Task: estimate the mBEEF result for MnGaSn [No. 107] ((001) biaxial strain, ε_∥ = +1.5%, ε_⊥ = 0).
Answer: net magnetic moment μ 0.00 μB per atom

Q: What does hybrid DFT (HSE06) give for PdNiGe [P4/nmm] (-1.5% biaxial strain in the (110) plane)?
A: The lowest Γ-point phonon frequency excluding acoustic modes (imaginary reported as negative) is 103.8 cm-1.

Task: estimate the r²SCAN+D4 result for MgCdZn3S5 [R3m].
Answer: cell volume per atom 21.0 A^3/atom

Task: estimate the DFT (PBEsol) result for Co2NiIn2 [No. 160] (using the Co2NiAl2 cell parameters).
Answer: lowest Γ-point phonon frequency excluding acoustic modes (imaginary reported as negative) 184.6 cm-1

Q: What does HSEsol give for ZnSnAs2 [No. 115] (using the ZnSnP2 cell parameters)?
A: The computed band-gap energy is 0.84 eV.
Experimentally, unstrained ZnSnAs2 (I-42d) has a band gap of 0.7 eV.

Q: What does hybrid DFT (HSE06) give for K6Au2SeS3 [No. 146]?
A: The computed band-gap energy is 3.37 eV.

Q: What does hybrid DFT (HSE06) give for Ti3Sn [Cmcm]?
A: The electronic density of states near the Fermi level (within about 0.2 eV) is 0.612 states/eV per atom.

Task: estimate the MACE-MPA-0+D3(BJ) (machine-learned potential) result for Zn2Sn2GeO8 [C2].
Answer: Γ-point frequency of the computational cell's topmost phonon branch 653.4 cm-1

Q: What does optB88-vdW give for Y2Rh3Si [R-3m]?
A: The formation energy from the elements is -0.95 eV atom⁻¹.

Q: What does DFT (r2SCAN) give for ScYPt2 [No. 123]?
A: The ρλ perpendicular to the c-axis is 8.946 10⁻¹⁶ Ω m² and the ρλ figure of merit for c-axis transport is 8.970 10⁻¹⁶ Ω m².

Q: What does hybrid DFT (HSE06) give for CdPbF6 [No. 148] (remark: doubtful: it relaxed to a cell whose proportions differ from the given one's by over 8%; without LO-TO splitting)?
A: The highest optical phonon frequency at Γ is 572 cm-1.

Q: What does DFT (PBEsol) give for Ti3CoIr2Al6 [No. 65] (remark: doubtful: it relaxed to a cell whose proportions differ from the given one's by over 8%)?
A: The incompressibility is 155 GPa.